DFT results

Compound & Symmetry & Case & Theory & Remark & Result \\
\hline
rhombohedral WSiC$_2$ & No. 160 & - & PBEsol & - & c$_{13}$ 125.8 GPa; c$_{33}$ 463.1 GPa; c$_{44}$ 80.03 GPa; Poisson's ratio ν$_H$ in the Hill approximation 0.289; longitudinal wave speed c$_L$ in a polycrystal 6.746 km s⁻¹; transverse elastic wave velocity in the polycrystal 3.676 km s⁻¹ \\
chalcopyrite GaAlAs$_2$ & No. 122 & (110) facet, film thickness 14.0 Å & HSE06 & - & EA 4.1 eV \\
orthorhombic Ca$_2$MgPAs & No. 36 & - & PET-MAD-S 1.6 (machine-learned potential) & - & ΔH$_f$ -1.3 eV/atom \\
TeAsCl & - & neutral Te vacancy in a sheet, 36-atom cell & WC & doubtful & EA 4.7 eV \\